When cubic Ba₂IrZnO₆ (space group Fm3̄m, cubic) (P = 12 GPa) is calculated with r2SCAN (remark: not the ground state), the lowest optical phonon frequency at Γ (imaginary shown as negative) is 136.7 cm-1.
We ran r2SCAN on monoclinic AgBa<sub>2</sub>Br<sub>5</sub> (space group C2/c) and found that its lowest optical phonon frequency at Γ (imaginary shown as negative) is 29.50 cm-1, its mean electronic dielectric constant ε<sub>∞</sub> is 3.586 and its mean long-wavelength refractive index is 1.894.
We ran PET-MAD-S 1.6 (machine-learned potential) on WMo2Pt (space group Ama2) and found that its lowest optical phonon frequency at Γ (imaginary shown as negative) is 76.23 cm-1.
We ran r2SCAN+D4 on tetragonal Ca<sub>2</sub>Zn<sub>3</sub>S<sub>4</sub>Se (space group I-4m2) and found that its lowest optical phonon frequency at Γ (imaginary shown as negative) is -29.55 cm-1, its mean electronic dielectric constant ε<sub>∞</sub> is 4.720, its mean long-wavelength refractive index is 2.173 and its Δn (n<sub>e</sub> − n<sub>o</sub>) is -0.023.